{"compound": "La12Ru36Si23N", "space_group": "P-6m2", "method": "DFT (r2SCAN)", "magnetic moment per atom [μB/atom]": 0.00}
{"compound": "tetragonal Ca2SrSbI3", "space_group": "P4/mmm", "method": "DFT (r2SCAN)", "magnetic moment per atom [μB/atom]": 0.00}
{"compound": "triclinic S2O5", "space_group": "P1", "method": "HSEsol", "magnetic moment per atom [μB/atom]": 0.00}
{"compound": "monoclinic silver vanadium oxide Ag7V8O24", "space_group": "C2", "method": "DFT (r2SCAN)", "remark": "the magnetic order is undecided", "magnetic moment per atom [μB/atom]": 0.03}